DFT results

Within r2SCAN+rVV10, monoclinic CuSeS3 (No. 4) is found to have an average volume per atom of 20.0 Å³/atom. Within r2SCAN meta-GGA, triclinic Ga2AlB3 (No. 2) is found to have a ΔHf of 0.06 eV per atom. Within r2SCAN meta-GGA, monoclinic Gd2TaO5 (No. 14) is found to have a theoretical density of 7.75 g/cm3, a ΔE vs. competing phases of 173 meV/atom and a cohesive energy of 7.13 eV per atom. Cu2Mo2O5 (Pmm2) was studied in r2SCAN meta-GGA, where its ΔHf equals -1.56 eV per atom. Within r2SCAN meta-GGA, MgFe5As6 (P21/m) is found to have an average volume per atom of 15.4 Å³/atom. Within r2SCAN meta-GGA, monoclinic Co2GaB (No. 15) (remark: the magnetic order is undecided) is found to have a net magnetic moment μ of 0.00 Bohr magnetons per atom. Zn3CoTaN4 (Pnma) was studied in r2SCAN meta-GGA, where its theoretical density equals 6.87 g/cm3, its ΔE vs. competing phases equals 139 meV/atom and its cohesive energy equals 4.36 eV per atom. FeNi2Bi (Fm-3m) was studied in r2SCAN+rVV10, where its net magnetic moment μ equals 0.94 Bohr magnetons per atom. Na15Co7O(CO3)14 (P-1) was studied in r2SCAN+U, where its ΔHf equals -1.72 eV per atom. orthorhombic Os2SnB (No. 59) was studied in r2SCAN meta-GGA, where its modulus of rigidity equals 95 GPa and its E-modulus equals 251 GPa. triclinic ScGeNbO6 (No. 2) was studied in r2SCAN meta-GGA, where its ΔHf equals -2.81 eV per atom. rhombohedral Bi6IrO12 (No. 148) was studied in HSE06 hybrid DFT (remark: the magnetic order is undecided), where its net magnetic moment μ equals 0.00 Bohr magnetons per atom. Within r2SCAN meta-GGA, Y6RhO12 (R-3) is found to have a theoretical density of 5.39 g/cm3, a ΔE vs. competing phases of 30 meV/atom and a cohesive energy of 6.57 eV per atom. Within r2SCAN meta-GGA, trigonal Ca2SnPF3 (No. 164) is found to have a theoretical density of 3.76 g/cm3, a ΔE vs. competing phases of 21 meV/atom and a cohesive energy of 4.84 eV per atom. Within r2SCAN meta-GGA, monoclinic MgGa2GeO6 (No. 14) is found to have a theoretical density of 5.18 g/cm3, a ΔE vs. competing phases of 9 meV/atom and a cohesive energy of 5.04 eV per atom. Hf2Ir6B (Fm-3m) was studied in the RPA on the bulk modulus (on r2SCAN's orbitals), where its B_RPA equals 300 GPa.